DFT results

DFT-r2SCAN predicts that tetragonal lead hafnium zirconium oxide Pb2HfZrO6 in P4mm has a formation enthalpy of -2.80 eV/atom.

DFT-HSE06 predicts that orthorhombic chromic anhydride in Ama2 (-2.4% biaxial strain in the (001) plane) has a calculated electronic band gap of 3.30 eV. Experiment gives unstrained CrO3 (Ama2) an optical gap of 2.0 eV (crystalline).